formula & theory & E_rel (start = 0) [eV] \\
\hline
Si: silicon with 1 B and 2 O added, and 2 Si removed, in charge state −1, structure c14b47 & r2SCAN & -0.49 \\